Computed values

[PET-OMat-S (machine-learned potential)] orthorhombic ordered Sr0.5Ca0.5PdAl3 (Amm2): K_0 = 70 GPa